DFT results

Task: estimate the HISS result for VRu3(10-10) (space group P6_3/mmc, #194) (9.3 Å slab).
Answer: electronic density of states near the Fermi level (within about 0.2 eV) 0.671 states/eV per atom